DFT results

When the gas-phase dissociative electron attachment e⁻ + GeH2(NMe2)2 → GeH2(NMe2) + NMe2⁻ is calculated with PBE0-D3(BJ)//ωB97X-D3(BJ) (remark: not checked against measurements), the thermochemical threshold energy at 0 K is 2.42 eV. We ran ωB97M-V//ωB97X-D3(BJ) on the gas-phase dissociative electron attachment e⁻ + VO(OiPr)2 → VO(OiPr) + OiPr⁻ (remark: not checked against measurements) and found that its thermochemical threshold energy at 0 K is 2.51 eV. When the gas-phase ion-pair formation e⁻ + Mo(allyl)3 → Mo(allyl)2⁺ + allyl⁻ + e⁻ is calculated with ωB97M-V//ωB97X-D3(BJ) (remark: not checked against measurements), the thermochemical threshold energy at 0 K is 8.38 eV. When the gas-phase dissociative electron attachment e⁻ + CBrI3 → CBrI2⁻ + I is calculated with ωB97M-V//ωB97X-D3(BJ) (remark: not checked against measurements), the thermochemical threshold energy at 0 K is -0.78 eV.